{"compound": "K2HgCl4·H2O", "space_group": "No. 55", "method": "DFT (r2SCAN)", "hull distance [meV per atom]": 0.0, "cohesive energy (E_coh) [eV per atom]": 2.95, "D_calc [g/cm^3]": 3.41, "formation enthalpy with spin-orbit coupling [eV per atom]": -1.465}
{"compound": "InBO3", "space_group": "No. 62", "method": "DFT (r2SCAN)", "principal component of the electric field gradient at the indium site [×10²¹ V/m²]": 4.95, "quadrupole asymmetry parameter for indium": 0.81, "In NQCC (absolute value) [MHz]": 92.4, "highest zero-field quadrupole resonance frequency of the In nuclei [MHz]": 14.5, "principal component of the electric field gradient at the boron site [×10²¹ V/m²]": 2.90, "quadrupole asymmetry parameter for boron": 0.06}
{"compound": "NiPdPtIn", "space_group": "F-43m", "method": "DFT (r2SCAN)", "largest local spin moment inside an integration sphere [μ_B]": 0.70}
{"compound": "Sr6GaN5", "space_group": "No. 193", "method": "r2SCAN with spin–orbit coupling", "SOC-induced valence-band spin splitting [meV]": 0.00, "spin-splitting coefficient α_VB [eV Å]": 0.00, "CB spin splitting [meV]": 0.00, "linear spin-splitting coefficient of the conduction band [eV Å]": 0.00}
{"compound": "KFe2I8", "space_group": "No. 12", "method": "r2SCAN+U+rVV10", "m_dh* [m₀]": 7.1, "N_v at 300 K [cm⁻³]": 4.8e+20, "energy offset ΔE to the next same-spin valence band [eV]": 0.00}
{"compound": "La2NTeF", "space_group": "I-4m2", "method": "r2SCAN shifted to the HSE06 gap", "energy at which direct absorption first reaches 1 per micrometre [eV]": 2.77, "calculated energy difference ΔE (absorption onset minus band gap) [eV]": 0.13, "energy at which direct absorption first reaches 10 per micrometre [eV]": 3.02, "α at 589 nm (direct transitions only) [per μm]": 0.00, "η_max of an ideal 0.5 μm thick solar cell (direct transitions only) [%]": 7.2}
{"compound": "In7Sn3", "space_group": "No. 12", "method": "DFT (r2SCAN)", "distance between the nearest indium and tin atoms [angstrom]": 3.00, "nearest-neighbour In–In distance [angstrom]": 3.10}
{"compound": "RuGa3", "space_group": "No. 136", "method": "DFT (r2SCAN)", "distance between the nearest ruthenium and gallium atoms [angstrom]": 2.43}